Calculated properties

HSE06 on r2SCAN geometries predicts that a Ga atom (bonded to 4 O; to 5 O without the defect; 2.16 Å from the defect) at an O vacancy holding one H (charge +1; as H on metal; the missing O was bonded to 1 In, 2 Ga and 1 Zn; nearest metals Zn at 2.0 Å, Ga at 2.2 Å, In at 2.3 Å, Zn at 3.3 Å and Ga at 3.4 Å) in InGaZnO₄ in the amorphous phase (remark: such values missed their lab check; a learned potential made the glass; includes a lasting rearrangement of the glass) has a quadrupole coupling C_Q of ⁷¹Ga of 22.4 MHz.
LAK on r2SCAN geometries predicts that a Ga atom (bonded to 4 O; to 5 O without the defect; 2.38 Å from the defect) at an O vacancy (charge +2; the missing O was bonded to 3 Ga; nearest metals Ga at 2.4 Å, Ga at 2.4 Å, Ga at 3.0 Å, Ga at 3.2 Å and Ga at 3.5 Å) in Ga₂O₃ in the amorphous phase (remark: such values missed their lab check; a learned potential made the glass; includes a lasting rearrangement of the glass; the sign means little, as η is near 1) has a quadrupole coupling C_Q of ⁷¹Ga of 21.9 MHz.